reaction Al(CH3)2Cl* → Al(CH3)2* + Cl* on Al-terminated RuAl(100) precovered with 6.5 CH3 per nm², cell cross-section 1.07 nm^2; harmonic transition-state theory on optB88-vdW//rev-vdW-DF2 (remark: the same calculation in rev-vdW-DF2 missed its lab check on clean surfaces' barriers; an adsorbed state may be short-lived; the saddle has no imaginary mode on a rigid slab; the layer rearranges into a higher form than its reference, and a lower one may exist; may be too fast, as any rise to the separated fragments isn't counted); log10 of the forward rate coefficient in s⁻¹ at 200 °C -3.7; log10 of the forward rate coefficient in s⁻¹ at 300 °C -1.5; log10 of the forward rate coefficient in s⁻¹ at 400 °C 0.1